Computed values

HSE06, as a correction to r²SCAN+rVV10 run on LiCuAl2Se4 in I-4, #82, (101) surface plane, against: water (remark: from the mean of two faces 0.5 eV apart; about 0.4 eV less on a face of like energy) finished: HSE06 ionization potential = 6.21 eV, E_vac − E_C (HSE06) = 3.16 eV